Calculated properties

We ran PBE+D3(BJ) on Al3GaF12 (Im-3m) and found that its electron effective mass is 0.62 m_0.